Simulation summary

Task: estimate the GGA-PBEsol result for the (11-20) surface of TaWCN (P-6m2) (7.3 Å film).
Answer: E_surf 3.4 J/m2

Q: What does EAM (force field) give for the (100) surface plane of Ni4PdFe (C2/m) (11.3 Å film)?
A: The E_surf is 1.9 J/m2.

Task: estimate the LDA result for the (100) surface plane of SnBe2GeP4 (I-4) (5.3 Å film) (remark: doubtful: it includes the strain energy of another functional's geometry).
Answer: E_surf 1.1 J/m2

Task: estimate the r2SCAN+SOC result for the (11-20) surface plane of WVNb2C3 (R3m) (6.1 Å film) (remark: doubtful: it includes the strain energy of another functional's geometry).
Answer: E_surf 2.9 J/m2

Task: estimate the CHGNet 0.3.0 (machine-learned potential) result for the (010) surface plane of VTa2O6 (C2/m) (7.4 Å film).
Answer: E_surf 0.6 J/m2

Task: estimate the HSE result for the (11-20) surface plane of Mo2Ta2CN (P-3m1) (9.3 Å film) (remark: doubtful: it includes the strain energy of another functional's geometry).
Answer: E_surf 2.9 J/m2

Task: estimate the GGA-PBEsol result for the (10-10) surface plane of AlCu2Ba (R-3m) (7.4 Å film).
Answer: E_surf 1.1 J/m2

Task: estimate the r2SCAN+D3(BJ)-ATM result for the (10-10) surface plane of Cu2Au3Zr3 (P-62m) (11.9 Å film).
Answer: E_surf 1.9 J/m2

Task: estimate the HSE result for the (10-11) surface plane of In4CuPt2 (R-3m) (7.4 Å film) (remark: doubtful: it includes the strain energy of another functional's geometry).
Answer: E_surf 0.8 J/m2

Task: estimate the HSE12 result for the (101) surface plane of Bi2IrSc4 (I4/mcm) (12.3 Å film) (remark: doubtful: it includes the strain energy of another functional's geometry).
Answer: E_surf 1.2 J/m2

Task: estimate the HSE result for the (010) surface plane of Li3BrI2 (Imm2) (13.1 Å film).
Answer: E_surf 0.1 J/m2

Task: estimate the GGA-PBEsol result for the (010) surface of ZrTi3N2 (Amm2) (10.4 Å film).
Answer: E_surf 2.3 J/m2

Q: What does PET-OMat-S (machine-learned potential) give for the (100) surface plane of Ag2Pt (P2/m) (13.9 Å film)?
A: The E_surf is 0.9 J/m2.

Task: estimate the r²SCAN result for the (100) surface of NbPd8 (I4/mmm) (4.1 Å film).
Answer: E_surf 1.9 J/m2

Q: What does GGA-PBEsol give for the (10-10) surface plane of ThNF (R-3m) (3.4 Å film)?
A: The E_surf is 1.3 J/m2.

Q: What does PET-OMat-S (machine-learned potential) give for the (11-20) surface plane of InBP2 (P3m1) (3.6 Å film)?
A: The E_surf is 0.0 J/m2.

Q: What does LDA (VWN) give for the (110) surface plane of antifluorite Rb2O (19.0 Å film) (remark: doubtful: it includes the strain energy of another functional's geometry)?
A: The E_surf is 0.4 J/m2.

Q: What does r2SCAN+SOC give for the (11-20) surface of Ga2Al2N3P (R3m) (8.2 Å film) (remark: doubtful: it includes the strain energy of another functional's geometry)?
A: The E_surf is 1.0 J/m2.

Task: estimate the HSE result for the (100) surface plane of CuAuZr (I4mm) (8.5 Å film) (remark: doubtful: it includes the strain energy of another functional's geometry).
Answer: E_surf 1.9 J/m2

Task: estimate the HSE12+SOC result for the (10-10) surface plane of MgBa2F6 (P-3m1) (19.9 Å film) (remark: doubtful: it includes the strain energy of another functional's geometry).
Answer: E_surf 0.6 J/m2

Q: What does GGA-PBEsol give for the (010) surface plane of Al5Rh6Hf (Cmmm) (12.6 Å film)?
A: The E_surf is 2.0 J/m2.

Q: What does MACE-MPA-0 (machine-learned potential) give for the (110) surface of Pt3Cu2 (P4/m) (4.3 Å film)?
A: The E_surf is 1.9 J/m2.

Task: estimate the r²SCAN result for the (110) surface plane of SnPdAuAg (F-43m) (18.4 Å film) (remark: doubtful: the cells may differ in a second way, such as a distortion that only some of them made, so their differences needn't come from the stated change).
Answer: E_surf 0.7 J/m2

Task: estimate the GGA-PBEsol result for the (100) surface plane of Ta2ZnO6 (Imm2) (5.6 Å film).
Answer: E_surf 0.8 J/m2